According to r²SCAN+rVV10, the reaction Zn-O + HBr → Zn-Br + H-O of one molecule with one Zn-O bond in glassy InGaZnO4 (at one 1.97 Å bond picked as typical, with the attacked Zn bonded to 4 O, and the leaving O to 1 Zn, 1 Ga and 2 In at angles of 104°, 106° and 112° to the bond) (remark: a learned potential made the glass; other bonds change too; the molecule falls apart with no barrier; includes a lasting rearrangement of the glass) has a zero-point correction to the reaction energy (from the free gas and the empty glass) of 0.19 eV.

At the HISS level, a Si dangling bond (backed by two O and one Si) with P in place of the Si near the interface of SiO2 on Si(111) (1.4 Å into the amorphous SiO2 from interface 1) (remark: one site in one model; not checked against measurements) shows a passivation reaction energy (negative if exothermic) exchanging atoms with black P and Si (Fermi level at mid-gap of Si) of 0.72 eV.

According to harmonic transition-state theory on optB88-vdW//rev-vdW-DF2, the reaction HCOOH* → HCO* + OH* on Ru(10-15) precovered with 2.4 Me-amd per nm² (1.69 nm² cell, Me-amd: N,N'-dimethylacetamidinate) (remark: the same calculation in rev-vdW-DF2 missed its lab check on clean surfaces' barriers; an adsorbed state may be short-lived) has a log10 of the backward rate constant in s⁻¹ (300 °C, per site at unit coverages) of 2.5.

At the r²SCAN on HSE06 geometries level, the In(Si)–Cr(i) center in Si (charge 0, spin 5/2, about C3v symmetry, nucleus: Si with 4 Si at 2.32 to 2.36 Å, 4.82 Å from the atom with the most spin, mean of 3 alike) shows a net spin on the atom (in its Voronoi cell) of 0.016 electrons.

According to PBEsol ΔSCF on r²SCAN+rVV10 geometries, a surface O atom (bonded to Si, and to Sb of the adsorbate; 0.4 Å below the adsorbate-free surface's top heavy atom) beside the adsorbed product of the step O-SbI2* + H2O → O-SbI(OH)* + HI (earlier: SbI3 binds at O-H and loses I as HI) on hydroxylated α-cristobalite SiO2(101) (single silanols, 4.9 OH/nm²) (coverage 0.61 per nm²) (remark: its lab check passed, but had no case like this; the product may have lower forms; less sure, as electrons probably drifted into a level that the hole pulls down) has a core-level O 1s binding energy (from the vacuum level of the adsorbate-free surface, calibrated to one measured line) of 537.39 eV and a core-level O 1s binding-energy shift (relative to the substrate's own line) of -0.55 eV.

According to a collision-limit estimate on PBE0-D3(BJ), the gas-phase reaction Cr(CO)5(CNMe) → Cr(CO)5 + CNMe (CNMe: methyl isocyanide) (remark: not checked against measurements) has a log10 of an upper bound on the high-pressure rate constant in s⁻¹ (200 °C) of -3.9, a log10 of an upper bound on the high-pressure rate constant in s⁻¹ (300 °C) of 0.0 and a log10 of an upper bound on the high-pressure rate constant in s⁻¹ (400 °C) of 2.7.

According to r²SCAN on r²SCAN+rVV10 geometries, a B atom (in BCl2; bonded to 2 Cl, and to O of the surface) of reacted BCl3 (split into BCl2HO (with OH from the slab, with no bond to the surface) and Cl (on Ge)) on Ge(100)-(2×1), with one OH and one H on each dimer, and every OH on the same side of the row (coverage 0.78 per nm²) (remark: other products may be lower; less sure, as electrons probably drifted into a level that the hole pulls down) has a Bader charge of B (with the core hole, counting its charge) of 1.19 e and an adsorbate's gain of Bader electrons with the core hole (which overstates the charge transfer) of 0.52.

According to HSE06 on r²SCAN geometries, an O atom (neighbours Ga at 1.87 Å (which has 4 O), Ga at 1.94 Å (3 O), Zn at 1.94 Å (3 O); 2.87 Å from the defect) at an O vacancy (charge +1; the missing O was bonded to 2 Ga and 1 Zn; nearest metals Ga at 1.9 Å, Zn at 2.5 Å, Zn at 2.9 Å, Ga at 3.2 Å and Ga at 3.5 Å) in amorphous ternary oxide containing gallium and zinc in a mole ratio of 2 to 1 (remark: a learned potential made the glass; this form is never the stable one in HSE06) has a net s spin on the atom (in its PAW sphere) of 0.018 electrons and a net p spin on the atom (in its PAW sphere) of 0.052 electrons.

At the r²SCAN+rVV10 level, a single Co adatom on Cu(100) covered by one pseudomorphic Pd layer (remark: probably depends on the cell's size; the added element's arrangement is assumed) shows a distance to the nearest Pd atom (at the easiest hop's saddle) of 2.40 Å, a height above the clean surface's outermost atom (at the easiest hop's saddle) of 1.72 Å, a Bader charge (at the easiest hop's saddle) of 0.52 e and a magnitude of its Hirshfeld spin moment (at the easiest hop's saddle) of 2.52 μB.

At the HSE06 hybrid DFT level, the O(N)–Sc(Al) center in AlN (charge 0, spin 1/2, about C1 symmetry, nucleus: O with 3 Al at 1.84 to 1.96 Å and 1 Sc at 2.14 Å, part of the defect, 2.14 Å from the atom with the most spin) shows a principal ¹⁷O hyperfine value (smallest in size) of -55.7 MHz, a principal ¹⁷O hyperfine value (middle in size) of -56.0 MHz, a principal ¹⁷O hyperfine value (largest in size) of -77.6 MHz and a core-polarization part of the isotropic ¹⁷O hyperfine coupling of 4.19 MHz.

According to r²SCAN on HSE06 geometries, the Ag(Si) defect in beta-N4Si3 (charge -1, spin 1, about Cs symmetry, nucleus: N with 3 Si at 1.72 to 1.74 Å, 4.62 Å from the atom with the most spin) has a quadrupole coupling eQVzz/h of ¹⁴N of -1.99 MHz and a net spin on the atom (in its Voronoi cell) of 0.052 electrons.

According to harmonic transition-state theory on RPBE//rev-vdW-DF2, the reaction Rh(CH2CHCH2)3* + O* → Rh(CH2CHCH2)2* + CH2CHCH2O* on Rh(111) precovered with 5.7 CO per nm² (1.57 nm² cell) (remark: an adsorbed state may be short-lived; the barrier may be too low, as DFT didn't follow the whole path; DFT didn't follow the whole path) has a log10 of the forward rate constant in s⁻¹ (200 °C, per site at unit coverages) of -3.0, a log10 of the forward rate constant in s⁻¹ (300 °C, per site at unit coverages) of -0.2 and a log10 of the forward rate constant in s⁻¹ (400 °C, per site at unit coverages) of 1.8.